First-principles data

crystal	symmetry	functional	computed band-gap energy [eV]
Ag2Cu2TiSe4	I-42m	r2SCAN	1.50